{"compound": "PdZn2", "space_group": "Fm-3m", "system": "on the lattice of PdAl2", "method": "WC", "theoretical band gap [eV]": 0.00}
{"compound": "cubic ordered Zr0.5Ti0.5Zn2", "space_group": "F-43m", "method": "HSE12s", "theoretical band gap [eV]": 0.00}
{"compound": "monoclinic GaAl2SbP2", "space_group": "Cm", "method": "DFT-HSE06", "theoretical band gap [eV]": 1.44}
{"compound": "tetragonal TiWMo2Si8", "space_group": "P4/mmm", "method": "DFT-HSE06", "theoretical band gap [eV]": 0.00}
{"compound": "tetragonal CaAgZnSi2", "space_group": "I-4m2", "system": "+3% equibiaxial strain in (001), other strain components zero", "method": "DFT (LDA)", "theoretical band gap [eV]": 0.00}
{"compound": "MgTi2Rh3", "space_group": "P4/mmm", "method": "OFR2", "theoretical band gap [eV]": 0.00}
{"compound": "Mg5Pd", "space_group": "P-62m", "method": "DFT (LDA)", "theoretical band gap [eV]": 0.00}
{"compound": "orthorhombic Y4SbS3", "space_group": "Cmmm", "method": "rSCAN", "theoretical band gap [eV]": 0.00}
{"compound": "CsNaZn2P2", "space_group": "P-3m1", "method": "SCAN", "theoretical band gap [eV]": 0.90}
{"compound": "BaPb2SrO4", "space_group": "Cmmm", "method": "DFT-HSE06", "theoretical band gap [eV]": 1.02}
{"compound": "anti-CdI2-type Ti2O", "space_group": "P-3m1", "system": "+2% uniaxial strain along [1-100]", "method": "HISS", "theoretical band gap [eV]": 0.00}
{"compound": "cubic Hf4GeC3", "space_group": "Pm-3m", "method": "DFT-HSE06", "theoretical band gap [eV]": 0.00}